r2SCAN meta-GGA run on nitratine (sodium nitrate) (R-3c, rhombohedral), (10-14) facet, outermost layer O, subsurface NaNO finished: calculated surface band gap = 3.47 eV
r2SCAN with HSE06 band edges run on CaMg3(CO3)4 (R32, rhombohedral), lanthanum incorporated on the calcium sublattice (LaCa), at the allowed chemical potentials that minimize its formation energy (remark: further charges may be stable) finished: energy of defect formation with the Fermi level at the gap centre = 0.62 eV